crystal & case & functional & remark & Cl-Sc distance in the product between the atoms that were meant to bond [Å] & length of the new C-O bond in the product [Å] \\
\hline
bare bixbyite Sc2O3(111) & ligand transfer O* + CCl4 → O-CCl3* + Cl*, which hands Cl to a top Sc atom (originally bonded to 5 O), 1.67 nm² cell & r2SCAN+rVV10 & the ligand ends on another atom & 4.29 & 1.31 \\